Simulation summary

Compound & Case & Functional & Remark & Result \\
\hline
Al-doped polar orthorhombic Hf₀.₇₅Zr₀.₂₅O₂ (Pca2₁) with Al on 12.5% of cation sites and charge-compensating vacancies on 3.12% of O sites & relaxed lattice parameters and positions (zero stress), one Hf₂₁Zr₇Al₄O₆₂ SQS, no configurational averaging & r²SCAN & not checked against measurements & cell length a 5.287 angstrom; lattice parameter b 4.990 angstrom; c 5.056 angstrom \\
GaP & missing Ga atom, charge 0, spin 3/2, about Td symmetry, nucleus: Ga with 4 P at 2.36 Å, 4.58 Å from the atom with the most spin, mean of 12 alike & r2SCAN on HSE06 geometries & the isotropic part lacks core polarization; in a test radical the isotropic part was over 25% off the all-electron value & ⁶⁹Ga isotropic hyperfine coupling -3.70 MHz; anisotropic part (A∥ − a_iso)/2 of the ⁶⁹Ga hyperfine interaction -0.14 MHz \\